Simulation summary

| compound | case | theory | remark | result |
|---|---|---|---|---|
| clean TiN (100) facet | TiBr4 adsorbed on a full inhibitor layer of aniline (bound by aniline → C6H6N* + ½ H2; 4.5 per nm²), less one molecule per cell,, 1.78 nm² periodic slab model | transition-state theory on rev-vdW-DF2//r2SCAN+rVV10 | not checked against measurements; with estimated vibrations | log10 of the molecular desorption rate constant in s⁻¹ at 250 °C 12.9 |
| bare Cu(111) | tricarbonyl(trimethylenemethane)ruthenium adsorbed on a full inhibitor layer of pivalic acid (bound by tBuCOOH → C5H9O2* + ½ H2; 3.4 per nm²), less one molecule per cell,, 1.48 nm² cell | transition-state theory on optB88-vdW//r2SCAN+rVV10 | not checked against measurements; the inhibitors move aside, over an unknown barrier; with estimated vibrations | log10 of the molecular desorption rate constant in s⁻¹ at 150 °C 12.4 |
| clean Ru(0001) surface | triethylaluminium adsorbed on a full inhibitor layer of butanethiol (bound by BuSH → C4H9S* + ½ H2; 5.7 per nm²), less one molecule per cell,, 1.57 nm² periodic slab model | transition-state theory on optB88-vdW//r2SCAN+rVV10 | not checked against measurements; with estimated vibrations | log10 of the molecular desorption rate constant in s⁻¹ at 150 °C 10.8; log10 of the molecular desorption rate constant in s⁻¹ at 250 °C 12.1; log10 of the molecular desorption rate constant in s⁻¹ at 350 °C 13.0 |
| amorphous SiO2 with 4.1 OH per nm² | MoO2Cl2 adsorbed on a full inhibitor layer of phenol (bound by phenol + OH* → C6H5O* + H2O; 4.1 per nm²), 1.45 nm² cell | transition-state theory on optB88-vdW//r2SCAN+rVV10 | not checked against measurements; one patch of a glass that a learned potential made; the slab has a lower form; with estimated vibrations | log10 of the molecular desorption rate constant in s⁻¹ at 250 °C 11.9; log10 of the molecular desorption rate constant in s⁻¹ at 400 °C 12.9 |